First-principles data

r2SCAN ΔSCF on r2SCAN+rVV10 geometries predicts that a surface Hf atom (bonded to 6 O, and to F of the adsorbate; 1.2 Å below the adsorbate-free surface's top heavy atom) beside reacted NF3 (split into N (on O) and 3 × F (on Hf)) on bare monoclinic-phase HfO₂ (001) substrate (coverage 0.95 per nm²) (remark: its lab check passed, but had no case like this; the surface is metastable, as it has a lower form; its calibration, in a metal, may not carry over; other products may be lower; less sure for a transition metal in a compound) has an E_B(Hf 4f7/2) (adsorbate-free surface E_vac = 0, calibrated to one experimental line) of 22.22 eV.